DFT results

Y5Bi4Se (I4/m) | r2SCAN+D3(BJ)-ATM+SOC (remark: doubtful: it includes the strain energy of another functional's geometry) | ΔH_f -1.31 eV/atom
Fe6InGe (iron indium germanide) (P4/mmm, No. 123) | DFT (r2SCAN) | N(E) within ~0.4 eV of E_F 0.532 states/eV per atom | spin polarization near the Fermi level -23.80 % | maximum site-projected spin moment 2.728 μB
BaCaZnTe3 (Cmcm), neutral Te vacancy (5-fold site), 36-atom cell | DFT (PBEsol) | computed largest spacing between adjacent energy levels near the Fermi level 1.145 eV | computed HOMO-LUMO energy gap ΔE_HL 1.145 eV
HfNb3O8 (hafnium niobium oxide) (R-3m, No. 166) | DFT (r2SCAN) (remark: doubtful: the average over energy may be far from the value at the Fermi level itself, and can even change the other way) | N(E) within ~0.4 eV of E_F 0.632 states/eV per atom
Nb8Zn2C4AsP (Imm2) | DFT (r2SCAN) | V/N 14.3 Å^3/atom
intermetallic LaIrNi2 (R3m, No. 160) | PET-OMat-S (machine-learned potential) (remark: without LO-TO splitting) | ω_max(Γ) 245 cm-1
GeSiC (P1), neutral H interstitial, 48-atom cell | r2SCAN+rVV10+SOC | N(E) within ~0.4 eV of E_F 0.086 states/eV per atom
intermetallic FeCoNi2Pt4 (I4/mmm, No. 139) | DFT (r2SCAN) (remark: doubtful: the cell and its end members may not have kept one structure) | ΔE_mix vs. Fm-3m FeCoPt6 and Fm-3m FeCoNi6 -56.66 meV/atom
HfGe2SiO8 (C2/m, No. 12), Ge-site Sn, 1 in 4 | DFT (LDA) (remark: doubtful: it includes the strain energy of another functional's geometry) | substitution energy 0.47 eV
ordered Al0.375In0.625P (C2/m, No. 12) | hybrid DFT (HSE06) | N(E) within ~0.4 eV of E_F 0.170 states/eV per atom
intermetallic TiRuAl2 (F-43m, No. 216), Ti-site Sc, 1 in 16 | DFT (PBEsol) | substitution energy 0.46 eV
Sc2Cu2Sn (P4/mbm), (101) surface, 9.3 Å film | DFT (r2SCAN) | vacuum work function 3.40 eV